With r2SCAN, we obtain for Au3SrZn2 in P6/mmm, No. 191 a resistivity times mean free path along worst axis of 16.9 ×10⁻¹⁶ Ω m².
Calculations on AgF4Ni in Cmmm, No. 65 with r2SCAN+U yield a net magnetic moment of 0.17 μB/atom.
With r2SCAN, we obtain for CuGd3S7Sn in P63, No. 173 a mean spins with what they induce (Gd) of 7 μB.
Calculations on CaGe in Cmcm, No. 63 with r2SCAN yield a field gradient Vzz (Ge) of -10.3 ×10²¹ V/m², a field gradient's asymmetry (Ge) of 0.75, a quadrupole coupling size (Ge) of 49.0 MHz and a highest NQR line (Ge) of 7.78 MHz.